- rhombohedral CuInS2 [R3m], P replacing S (next to 1 Cu and 3 In), substitution level 1/14: PBEsol+D3(BJ) (remark: doubtful: it includes the strain energy of another functional's geometry) substitution energy 0.78 eV
- tetragonal Cu8O7 [I-4m2], neutral Cu vacancy (3-fold site), periodic cell with 30 atoms: PBEsol (remark: doubtful: it relaxed to a cell whose proportions differ from the given one's by over 8%) density of states within about 0.4 eV of the Fermi level 0.584 states/eV per atom, spin polarisation near the Fermi level -0.24 %, net spin moment of the cell 0.302 μB, largest spin moment on one atom 0.096 μB
- orthorhombic ordered Cd0.5Zn0.5Se0.5Te0.5 [Pmn2_1]: PBEsol calculated widest gap near the Fermi level 0.352 eV, calculated gap between filled and empty levels 0.352 eV
- rhombohedral Sc4PtNi2Au [R-3m], (10-10)-oriented surface, thickness t = 5.3 Å: SevenNet-0 (machine-learned potential) surface energy 1.05 J/m2
- CaF2 [Fm-3m], Te substituting for Ca, 1 in 8: AM05 net spin moment of the cell 2 μB, largest spin moment on one atom 0.967 μB
- orthorhombic ZrTi6VN4 [Amm2], neutral N vacancy (next to 5 Ti and 1 V), 24-atom supercell, referenced to the pure elements: SevenNet-l3i5 (machine-learned potential) formation energy 4.47 eV
- rhombohedral ordered In0.4Al0.6P0.6Sb0.4 [R3m], (11-20)-oriented surface, thickness t = 6.2 Å: HLE16 ionization potential 6.13 eV
- hexagonal LaRhGa [P6_3/mmc], (11-20)-oriented surface, thickness t = 4.4 Å: r2SCAN mean distance to the nearest neighbour 2.589 Å, distance between the film's outermost nuclei 3.106 Å, shortest distance between two atoms 2.452 Å
- orthorhombic CaPb7Se8 [Fmm2], dopants close together: PBEsol calculated widest gap near the Fermi level 0.325 eV, calculated gap between filled and empty levels 0.325 eV
- Ca3Y3AgS8 [R-3m]: LDA calculated gap between filled and empty levels 0.060 eV
- orthorhombic Pd2SnP [Pnma], S replacing P, substitution level 1/8: HSE06 (remark: doubtful: it includes the strain energy of another functional's geometry) substitution energy 0.50 eV
- Mg5Sn2 [C2/c], neutral Mg vacancy (11-fold site), 28-atom cell: SCAN+rVV10 density of states within about 0.4 eV of the Fermi level 0.337 states/eV per atom